Calculated properties

## AlN (10$\bar{1}$0) surface, otherwise clean, reaction Ga(C2H5)3(g) + NH2* → NH(Ga(C2H5)2)* + C2H6(g) (exchange with a surface group; the two bonds swap partners) at a surface Al atom, a neighbouring N bears H, 1.23 nm² cell
rev-vdW-DF2//r2SCAN+rVV10 results
remark: not checked against measurements
E$_{ads}$ before reaction (negative = bound): -1.92 eV
overall reaction energy, from separated reactants to separated products: -1.46 eV
reaction energy ΔE, separated reactants → adsorbed products (before desorption): -1.70 eV
product desorption energy: 0.25 eV

## CH$_{3}$CH(CH$_{3}$)OH on Cp-precovered Ir(111) (1.9 Cp/nm²), 1.61 nm² cell
RPBE//rev-vdW-DF2 results
remark: the same calculation in rev-vdW-DF2 missed its lab check on clean surfaces; the layer has a lower arrangement that the search missed; the clean surface's cell may differ in width; it binds differently on the clean surface
adsorption energy difference from the bare surface (positive if weaker): 0.33 eV

## Sc at the Cu/TiN coincidence phase boundary with (111) planes facing each other and N-terminated TiN, one solute atom per 0.66 nm², matched at 4:3 surface cells, rotated by 30°, TiN strained by -2.4% and -2.4%
DFT-PBEsol results
remark: not checked against measurements; an idealized interface, with no sites tried inside the TiN; the two sides sheared, so it depends on the coverage
min E$_{seg}$ vs. substitutional solute in bulk Cu (E$_{seg}$ < 0: segregation favored): -2.48 eV

## gas-phase dissociation Pt(CO)2(PMe3) → Pt(CO)2 + PMe3
PBE0-D3(BJ)//ωB97X-D3(BJ) results
remark: not checked against measurements
bond cleavage energy at 0 K: 1.54 eV

## 6-atom Bi nanocluster on the hydroxylated α-Al$_{2}$O$_{3}$(0001) surface carrying 15.3 bridging OH per nm², lowest form found, unreacted with the surface
rev-vdW-DF2 results
remark: the same calculation in r2SCAN+rVV10 missed its lab check
E$_{b}$ = [n E$_{adatom}$/slab − E$_{cluster}$/slab − (n − 1) E$_{slab}$]/n: 1.84 eV
detachment energy of one atom to an isolated adatom: 2.34 eV
E$_{bind}$ per atom, free-atom reference (positive = stable): 2.36 eV
reaction energy for dissociation into adsorbed fragments of 4 and 2 atoms: 0.99 eV
reaction energy for dissociation into adsorbed fragments of 3 and 3 atoms: 1.95 eV

## hydroxylated α-cristobalite SiO$_{2}$(101) (single silanols, 4.9 OH/nm²), band of the C-H stretch of CH2 bonded to C and N (the lower in wavenumber of 2 such; one mode per cell) at the reacting site after the step O-H* + SiMe3(NEt2) → O-SiMe2(NEt2)* + CH4, 1.6 nm² cell
r2SCAN+rVV10 results
remark: the product may have lower forms
bond length averaged over the stretching bonds: 1.099 Å
Cartesian harmonic force constant k coupling the two atoms along their bond: 27.8 eV/Å²

## Ta (P4$_{2}$/mnm, tetragonal), B$_{\mathrm{i}}$ defect, most stable site, B next to 7 Ta, B taken from α-rhombohedral B
PBEsol on rescaled r2SCAN geometries results
remark: the same calculation in r2SCAN missed its lab check on heats of solution
solution energy E$_{sol}$ excluding zero-point energy: -0.36 eV

## orthorhombic Hf$_{0.5}$Zr$_{0.5}$O$_{2}$(100)/amorphous SiO$_{2}$ stack, Hf atom (bonded to 6 O at 1.98 to 2.41 Å and 2 F at 2.09 to 2.35 Å; bonded to the added F; 1.4 Å into the orthorhombic Hf0.5Zr0.5O2 from the interface) at an O vacancy with added 2 F (charge +2; 0.3 Å into the orthorhombic Hf0.5Zr0.5O2 from the interface) in a stack
r2SCAN ΔSCF on HSE06 geometries results
remark: atoms' shifts narrowly missed their lab check; one small model of the interface; the alloy is an ordered stand-in; the defect has rebonded away from its first site; the frozen core made Hf's shifts 21% too large in test molecules
Hf 4f BE shift with respect to the mean line of pristine o-Hf$_{0.5}$Zr$_{0.5}$O$_{2}$: 1.32 eV

## Zn$_{2}$SiO$_{4}$ with an amorphous structure, reaction Si-O + NH3 → Si-NH2 + H-O of one molecule with one Si-O bond, at one 1.63 Å bond picked as typical, with the attacked Si bonded to 4 O, and the leaving O to 1 Si and 2 Zn at angles of 124° and 129° to the bond
r2SCAN on r2SCAN+rVV10 geometries results
remark: barely checked against measurements; a learned potential made the glass; other bonds change too; probably about 0.2 eV too low, to judge by coupled cluster on molecules; the search is unsure in glasses with a metal; the attacked bond doesn't fully break; counted from a lower form of the glass
reaction barrier measured from the free molecule and the empty glass: 2.19 eV

## elementary step SiH$_{3}$CH$_{3}$* → CH$_{3}$* + SiH$_{3}$* on the Si-terminated C54-TiSi$_{2}$(111) slab bearing 1.7 C$_{6}$H$_{6}$ species per nm², 1.82 nm² cell
harmonic transition-state theory on RPBE//rev-vdW-DF2 results
remark: an adsorbed state may be short-lived; the reactant is unbound in this method, so this means little
200 °C forward rate constant, log10(k/s⁻¹): 3.7
300 °C forward rate constant, log10(k/s⁻¹): 5.2
400 °C forward rate constant, log10(k/s⁻¹): 6.2

## aqueous equilibrium [Bi(C2H8NO)(OH)(H2O)5]³⁺ ⇌ [Bi(C2H7NO)(OH)(H2O)3]²⁺ + 2 H2O + H⁺, ligand, in any protonation state: ethanolamine
ωB97M-V/C-PCM//B3LYP-D4 with no outer waters and a literature proton hydration energy results
remark: the same calculation in ωB97M-V/SMD missed its lab check
pKa (25 °C): -8.1

## (100) surface of LiF, ligand transfer F* + SiHCl3 → Cl* + SiHFCl2, which hands Cl to a top Li atom (originally bonded to 5 F), 1.18 nm² cell
transition-state theory on HSE06-D3(BJ)//r2SCAN+rVV10 results
remark: r2SCAN+rVV10 missed its lab check on barriers; the saddle may be that of another motion
lg(r/s⁻¹) per free surface site at 150 °C, starting from the gas at a pressure of 1 Torr: -2.0
lg(r/s⁻¹) per free surface site at 250 °C, starting from the gas at a pressure of 1 Torr: -1.4
lg(r/s⁻¹) per free surface site at 350 °C, starting from the gas at a pressure of 1 Torr: -1.0
log10 of the rate constant (s⁻¹) from the adsorbed state at 150 °C: 2.8
log10 of the rate constant (s⁻¹) from the adsorbed state at 250 °C: 4.5
log10 of the rate constant (s⁻¹) from the adsorbed state at 350 °C: 5.7

## amorphous gallium zinc oxide with an atomic Ga:Zn ratio of 2:1, Ga atom (bonded to 5 O; 3.66 Å from the defect) at interstitial H (charge -1; as H on metal; nearest metals Ga at 1.6 Å, Ga at 2.0 Å, Ga at 2.5 Å, Ga at 3.1 Å and Zn at 3.4 Å)
HSE06 on r2SCAN geometries results
remark: such values missed their lab check; a learned potential made the glass; usually not the lowest form at this charge; the sign means little, as η is near 1
quadrupole interaction constant C_Q of the ⁷¹Ga nucleus: -18.3 MHz

## amorphous multicomponent oxide with In, Ga and Zn cations in a mole ratio of 1:4:1, O atom (bonded to 3 Ga; 2.53 Å from the defect) at interstitial H (charge +1; as a hydroxyl; nearest metals Ga at 2.5 Å, Ga at 2.5 Å, Ga at 2.8 Å, Ga at 2.8 Å and In at 3.0 Å)
DFT-r2SCAN results
remark: such values missed their lab check; a learned potential made the glass
¹⁷O quadrupolar coupling constant C_Q: 5.61 MHz
EFG tensor asymmetry: 0.32

## dissociation of adsorbed HCl into Cl and H on the mixed Al/Co-terminated (110) surface of CoAl at a precoverage of 7.7 Cl per nm², 0.91 nm² cell
rev-vdW-DF2 results
remark: this method missed its lab check on clean surfaces' barriers; the saddle is mainly another motion than the bond's breaking
energy barrier for the surface reaction from the adsorbed initial state: 0.31 eV
E$_{a}$,rev (from separately adsorbed products): 1.50 eV

## hexagonal La$_{2}$O$_{3}$ (P$\bar{3}$m1, trigonal), (Al$_{\mathrm{La}}$ + Y$_{\mathrm{La}}$) complex, charge +1, spin 1/2, about C1 symmetry
r2SCAN on HSE06 geometries results
remark: a lower, rearranged state exists
sum of Al atomic spin populations: 0.00 electrons
sum of La atomic spin populations: -0.01 electrons
sum of O atomic spin populations: 1.02 electrons
sum of Y atomic spin populations: -0.01 electrons

## the aqueous equilibrium [Zr(OH)4(H2O)2] + C6H9NO6 ⇌ [Zr(C6H6NO6)(OH)(H2O)3] + 2 H2O, ligand, in any protonation state: nitrilotriacetate
LC-ωPBE-D3(BJ)/SMD//B3LYP-D4 with no outer waters results
remark: not checked against measurements, and ωB97M-V/SMD's mean absolute error on binding constants is 9.3 log units
decimal logarithm of the equilibrium constant K at 25 °C: 22.4

## zero-bias junction of w-Al$_{0.67}$Sc$_{0.33}$N(0001) with Ti-terminated TiN(111) on both sides, 8 cation planes thick, ordered alloy with zigzag chains of the rarer cation, rock-salt TiN strained to fit the film, abrupt single-domain model, with Sc in place of all the outermost cations at its top interface, polarized away from the top interface, planes counted from the interface that the polarization points away from
r2SCAN+rVV10 results
remark: not checked against measurements; the electrode is strained by up to 5.6%
average cation charge from Bader analysis in cation layer 1: 1.71 e
average cation charge from Bader analysis in cation layer 2: 2.18 e
average cation charge from Bader analysis in cation layer 3: 2.22 e
average cation charge from Bader analysis in cation layer 4: 2.23 e
average cation charge from Bader analysis in cation layer 5: 2.23 e
average cation charge from Bader analysis in cation layer 6: 2.22 e

## RuAl (Pm$\bar{3}$m, cubic), silicon diffusing by the vacancy mechanism, starting from Si on Ru's site and a vacancy of Ru, whose lowest pair has Si moved to Al's site
optB86b-vdW on r2SCAN geometries results
remark: the same calculation in r2SCAN missed its lab check
Q at fixed vacancy concentration: 0.94 eV

## Si dangling bond with three O back-bonds plus an added F atom near the interface between SiO$_{2}$ and Si(110), model 2, 3.5 Å into the amorphous SiO2 from interface 1
DFT-r2SCAN results
remark: one site in one model; the site was built around H, so may be tight; a lower structure may be missing; not checked against measurements
binding energy of F relative to a free F atom (positive if bound), charge state 0 before and after binding: 6.75 eV
fluorine binding energy referenced to the free atom for a Fermi level at the silicon valence band edge (positive when bound): 6.37 eV
binding energy referenced to a single F atom in vacuum (Fermi level midway between the Si VBM and CBM, positive for exothermic binding): 6.75 eV
E$_{b}$ vs. free F atom (E$_{F}$ = E$_{C}$ of Si, positive if bound): 6.75 eV

## pristine TiN (100) facet, surface Ti atom (bonded to 5 N, and to C of the adsorbate; level with the adsorbate-free surface's top heavy atom) beside the adsorbed product of the step CoCp(CO)2 → Co(C5H5)(CO)* + CO*, coverage 0.86 per nm²
RPBE ΔSCF on r2SCAN+rVV10 geometries results
remark: its lab check passed, but had no case like this; the product may have lower forms
XPS chemical shift of Ti 2p3/2 from the substrate component: -0.06 eV

## the reaction Ti(CH3)* + H* → Ti* + CH4* on Si/Ti-terminated Ti5Si3(0001)
r2SCAN+rVV10//rev-vdW-DF2 results
remark: this method puts whole depositions too far uphill; run without spin, with rev-vdW-DF2's change with spin added; the program warned about an electronic state
ΔE of reaction with adsorbates at infinite separation: 1.44 eV

## amorphous GeO2, one NH3 molecule, at one cell's bottleneck, in a ring of 9 Ge and 9 O atoms, centred 2.01 Å from the nearest atom of the undisturbed glass, closest contact H to O 2.07 Å, at the transition state
r2SCAN+rVV10 results
remark: a learned potential made the glass; a lower path may be missing
7th highest harmonic frequency of the guest (host atoms fixed): 620 1/cm
8th highest harmonic frequency of the guest (host atoms fixed): 550 1/cm
9th highest harmonic frequency of the guest (host atoms fixed): 350 1/cm
10th highest harmonic frequency of the guest (host atoms fixed): 200 1/cm
11th highest harmonic frequency of the guest (host atoms fixed): 190 1/cm

## amorphous indium zinc oxide with an atomic In:Zn ratio of 1:3, O atom (bonded to 1 In and 3 Zn; 3.43 Å from the defect) at an O vacancy (charge +2; the missing O was bonded to 4 Zn; nearest metals Zn at 1.8 Å, Zn at 1.9 Å, Zn at 2.0 Å, Zn at 2.1 Å and Zn at 3.0 Å)
HSE06 on r2SCAN geometries results
remark: such values missed their lab check; a learned potential made the glass; the sign means little, as η is near 1
¹⁷O quadrupolar coupling constant C_Q: -2.38 MHz